Calculated properties

| Crystal | Case | Theory | Result |
|---|---|---|---|
| first saddle point on the reaction path for Si–Ge bond breaking by water with H3PO4 assistance in the water-solvated SiGe model cluster SiH(GeH3)(OH)-GeH3 | 3 further explicit waters, etchant at 1 mol/L, direct path with no adduct; at this point: Si-O forms, Si-Ge breaks and H transfer | ωB97M-V/SMD//B3LYP-D4 | Wiberg bond index of the Si–Ge bond to the leaving group 0.33; IAO charge on the central Si atom 1.11 e; IAO-derived partial atomic charge on the Ge being displaced -0.29 e; WBI(Si–O, forming) 0.63 |
| transition state in the aqueous oxidation of the Si-Ge bond of SiH2(GeH3)-GeH3 (a cluster model of SiGe) by Cl2 | 3 further explicit waters, etchant at 1 mol/L, one-step oxidation; at this point: Si-Cl forms, Ge-Cl forms, Si-Ge breaks and Cl-Cl breaks | ωB97M-V/SMD//B3LYP-D4 | Wiberg bond index of the Si–Ge bond to the leaving group 0.71; IAO charge on the central Si atom 0.30 e; IAO-derived partial atomic charge on the Ge being displaced 0.34 e; WBI(Si–Cl, forming) 0.27 |
| first intermediate species in the mechanism by which OH⁻ splits the Si–Ge linkage of Si(GeH3)(OH)2–GeH3 (a molecular cluster model of SiGe) in water | 2 further explicit waters, etchant at 1 mol/L, associative path; at this point: adduct | ωB97M-V/SMD//B3LYP-D4 | Wiberg bond index of the Si–Ge bond to the leaving group 0.63; IAO charge on the central Si atom 1.34 e; IAO-derived partial atomic charge on the Ge being displaced -0.08 e |
| SiF3-Ge(SiH3)3 SiGe cluster at the second transition state of aqueous H2O2 oxidation of its Si-Ge bond | 3 further explicit waters, etchant at 1 mol/L, multistep oxidation; at this point: Ge-O forms, Si-Ge breaks, O-O breaks and H transfer | ωB97M-V/SMD//B3LYP-D4 | Wiberg bond index of the Si–Ge bond to the leaving group 0.64; IAO charge on the central Si atom 1.79 e; IAO-derived partial atomic charge on the Ge being displaced -0.34 e |
| transition state in the aqueous oxidation of the Si-Ge bond of SiH3-GeH3 (a cluster model of SiGe) by ClO⁻ | 3 further explicit waters, etchant at 1 mol/L, one-step oxidation; at this point: Si-O forms, Ge-O forms, Si-Ge breaks and O-Cl breaks | ωB97M-V/SMD//B3LYP-D4 | Wiberg bond index of the Si–Ge bond to the leaving group 0.78; IAO charge on the central Si atom 0.64 e; IAO-derived partial atomic charge on the Ge being displaced 0.15 e; WBI(Si–O, forming) 0.41 |